DFT results

crystal	symmetry	system	functional	remark	result
HfZrO4	Pc	Ta on Hf's site, polar orthorhombic phase, Hf and Zr in alternate (001) planes, charge +1, atom: O with 1 Ta at 1.93 Å, 1 Hf at 2.22 Å and 1 Zr at 2.27 Å, 1.9 Å from the defect	r2SCAN ΔSCF	such values missed their lab check	core-level O 1s binding-energy shift (relative to the same site in the perfect crystal) 0.57 eV; core-level O 1s binding-energy shift (relative to the mean over O's sites in the perfect crystal) 0.34 eV; initial-state part of the O 1s shift (relative to the same site in the perfect crystal) 0.70 eV; final-state (screening) part of the O 1s shift (relative to the same site in the perfect crystal) -0.13 eV
Al2O3/GaN(0001)	-	O atom (bonded to 3 Al at 1.76 to 1.85 Å; 5.2 Å into the amorphous Al2O3 from the interface at the Ga face (0001) of GaN) in a stack	r2SCAN ΔSCF on HSE06 geometries	atoms' shifts narrowly missed their lab check; one small model of the interface; the glass has partly ordered	core-level O 1s binding-energy shift (relative to the mean line inside the amorphous Al2O3) -0.08 eV
amorphous indium gallium zinc oxide with an atomic ratio of In:Ga:Zn = 4:1:1	-	O atom (neighbours Ga at 1.97 Å (which has 5 O), Zn at 2.12 Å (5 O), In at 2.19 Å (5 O), In at 2.23 Å (6 O)), defect-free, quenched sample 4	r2SCAN ΔSCF	not checked against measurements; a learned potential made the glass	core-level O 1s binding-energy shift (relative to its element's mean in the defect-free film) 0.13 eV
a-HfO2-coated a-Al2O3	-	O atom (bonded to 1 Al at 1.77 Å and 2 Hf at 2.03 to 2.17 Å; 0.2 Å into the amorphous Al2O3 from the interface) in a stack	HSE06 ΔSCF	atoms' shifts narrowly missed their lab check; one small model of the interface; the band offset between the layers probably has the wrong sign	core-level O 1s binding-energy shift (relative to the mean line inside the amorphous HfO2) 0.13 eV